Simulation summary

When Pb4Hf3TiO12 [Pm] is calculated with DFT-HSE06, the theoretical band-gap energy is 3.93 eV.
We ran optB86b-vdW on Mo1 S1 Te1 [P-3m1, No. 164] and found that its theoretical band-gap energy is 0.00 eV.
When calcite-type ScBO$_3$ [R-3c, No. 167] is calculated with DFT-r2SCAN, the theoretical band-gap energy is 4.80 eV.
When CoC6N6H3 [P-31m] is calculated with DFT-HSE06, the theoretical band-gap energy is 6.77 eV.
We ran DFT-HSE06 on Bi3InS6 [R3m] and found that its theoretical band-gap energy is 1.35 eV.
When Ba3Si2As4 [C2/c] is calculated with DFT-HSE06, the theoretical band-gap energy is 1.36 eV.
We ran HSE06 with spin-orbit coupling on LaHBr2 [P63/mmc] and found that its theoretical band-gap energy is 4.87 eV.
When HfSnTe3 [Pnma] is calculated with DFT-HSE06, the theoretical band-gap energy is 0.74 eV.
When Al1 Bi2 Br1 Se4 [C2/m, No. 12] is calculated with DFT-HSE06, the theoretical band-gap energy is 1.88 eV.
When Cu2 O16 P4 Zn3 [P1, No. 1] (spin-restricted) is calculated with r2SCAN+U, the theoretical band-gap energy is 0.77 eV.
We ran r2SCAN+U on Cs3 F8 V1 [Cm, No. 8] and found that its theoretical band-gap energy is 1.26 eV.
We ran r2SCAN+rVV10 on Ni4 Sn2 Sr1 [I4/mcm, No. 140] and found that its theoretical band-gap energy is 0.00 eV.